compound  case  functional  remark  result
unsupported (001) nanosheet comprising 2 cationic layers of m-HfO₂ (P21/c)  2 H₂O adsorbed on each surface per 26 Å² cell  HSE06 on r2SCAN+rVV10 geometries  not checked against measurements; sensitive to the arrangement of H; the k-mesh can miss a band edge  electron affinity E_vac − EC (bulk EC, avg. of both faces) 1.35 eV
2H-MoS₂  chlorine interstitial (Clᵢ), Δμi = 0 for all elements, relative to the elemental phases  rev-vdW-DF2 with HSE06 band edges  a lower state may be missing; not converged with the cell's size; not checked against measurements  defect formation energy with EF halfway between the VBM and CBM 2.19 eV; most stable charge state with the Fermi level at midgap -1 e
CFO* dissociation to CO* + F* at the (211) surface of iridium  -  RPBE//rev-vdW-DF2  not checked against measurements  reaction energy with each species adsorbed separately -1.10 eV
MoO₂(NH)Br₂* dissociation to MoO₂(NH)Br* and Br* on the Mo/N termination of β-Mo₂N(001)  -  rev-vdW-DF2  this method missed its lab check  intrinsic activation energy of the surface step, from the adsorbed reactant 0.02 eV
α-cristobalite SiO₂(101) slab with 4.9 Si-bound CH₃ per nm² of surface  C atom (in C5H8O2; bonded to 3 H and C; one of 2 alike) of reacted acetylacetone (enol) (turned into C6H11O2 (with CH3 from the slab, on Si)), adsorbed at an areal density of 0.61/nm²  r2SCAN ΔSCF on r2SCAN+rVV10 geometries  not checked against measurements; other products may be lower  C 1s chemical shift ΔEb against C with 3 H and one C as neighbours (the heavy one at 1.49 Å) in acetylacetone vapour -1.73 eV; initial-state part of the C 1s shift (relative to C bonded to 3 H and C in gaseous Hacac, 1.49 Å from its heavy neighbour) -0.76 eV; final-state (screening) part of the C 1s shift (relative to C bonded to 3 H and C in gaseous Hacac, 1.49 Å from its heavy neighbour) -0.97 eV
monoclinic ZrO₂, space group P21/c, with Y on 12.5% and Mo on 6.25% of cation sites  fully relaxed, single Zr₂₆Y₄Mo₂O₆₄ SQS  HSE06 on r2SCAN+rVV10 geometries  not checked against measurements  calculated electronic band gap (counting any defect levels) 3.08 eV
amorphous oxide of In and Ga in the atomic ratio 3:1  Ga atom (bonded to 4 O; to 5 O without the defect; 2.39 Å from the defect) at an O vacancy (charge +2; the missing O was bonded to 2 In and 2 Ga; nearest metals In at 2.2 Å, Ga at 2.4 Å, In at 2.5 Å, Ga at 2.6 Å and Ga at 3.4 Å)  r2SCAN meta-GGA  such values missed their lab check; a learned potential made the glass; includes a lasting rearrangement of the glass  ⁷¹Ga QCC (C_Q) 34.2 MHz; quadrupole asymmetry parameter η 0.64
gas-phase bond fission of GaF₂Br yielding GaFBr + F  -  CCSD(T)//ωB97X-D3(BJ)  not checked against measurements  energy required to break the bond at T = 0 K 5.24 eV